DFT results

[r2SCAN] Al7BN8 [Cm], Fe substitutional on B, ordered phase of the alloy: local moment on the Fe atom (charge 0, in its PAW sphere) = 3.90 μB, local moment on the Fe atom (charge -1, in its PAW sphere) = 3.45 μB